Simulation summary

crystal & space group & method & calculated electronic band gap [eV] \\
\hline
InGa$_3$Te$_4$ & P3m1 & hybrid DFT (HSE06) & 0.90 \\